triclinic Li2Sb2Se3S [P1] by HSE06 (remark: doubtful: it includes the strain energy of another functional's geometry) => mixing energy relative to LiSbS2 and LiSbSe2 in the C2/c structure 3.078 meV atom⁻¹